DFT results

formula & symmetry & case & functional & remark & result \\
\hline
Cs2 Cu1 F6 & Fm-3m, no. 225 & -1.5% biaxial strain in the (001) plane & DFT (PBEsol) & doubtful & strain energy per atom 0.141 meV atom⁻¹ \\
Mo1 S2 & - & two-dimensional crystal, +0.5% biaxial strain in its plane & MACE-MPA-0+D3(BJ) (machine-learned potential) & - & strain energy per atom 0.693 meV atom⁻¹; mean in-plane 2D stress (positive = tensile) 0.717 N/m \\